According to TASK on r2SCAN geometries, rutile GeO$_{2}$ (P42/mnm) with a 1.04% H fraction on the O sublattice (7.5×10²⁰ cm⁻³) (neutral dopants in a periodic supercell, undoped r2SCAN lattice parameters, without SOC) (remark: not checked against measurements) has a spectral weight retained by the unfolded band at E$_{F}$ of 60 %, a H-derived fraction of the band at the Fermi level E$_{F}$ of 0.6 % and a projected weight of the undoped band on the atom to be replaced, at the Fermi surface of 0.4 %. According to TASK on r2SCAN geometries, Si$_{3}$Ge (P-4m2) with a substitutional Zn concentration of 7.5×10²⁰/cm³ (2.08% of Si lattice sites) (ordered alloy host, neutral dopants in a periodic supercell, site with 2 Si and 2 Ge neighbors, lattice fixed at undoped r2SCAN values, C$_{2v}$ site, without spin-orbit coupling) (remark: not checked against measurements; another form is close in energy, and other methods may prefer it) has a spectral weight retained by the unfolded band at E$_{F}$ of 61 %, a Zn-derived fraction of the band at the Fermi level E$_{F}$ of 9.8 % and a projected weight of the undoped band on the atom to be replaced, at the Fermi surface of 1.4 %.